{"formula": "W12TaMo", "sg": "P-1", "xc": "GFN1-xTB (tight binding)", "G_H [GPa]": 144.8, "Young's modulus (Voigt–Reuss–Hill average) [GPa]": 372.9, "highest phonon frequency at q = 0 for the cell used in the calculation [cm⁻¹]": 242.5, "mixing enthalpy with respect to C2/m W₆Mo and C2/m W₆Ta [meV atom⁻¹]": -140.0, "VRH Poisson's ratio": 0.287, "aggregate compressional wave velocity V_P [km/s]": 5.263}
{"formula": "monoclinic Li₃AlGa₂O₆", "sg": "C2/m", "xc": "MACE-MPA-0 (machine-learned potential)", "G_H [GPa]": 87.62, "Young's modulus (Voigt–Reuss–Hill average) [GPa]": 217.0, "highest phonon frequency at q = 0 for the cell used in the calculation [cm⁻¹]": 590.8, "mixing enthalpy with respect to R3̄m LiGaO₂ and R3̄m LiAlO₂ [meV atom⁻¹]": 2.358, "VRH Poisson's ratio": 0.238, "aggregate compressional wave velocity V_P [km/s]": 7.582}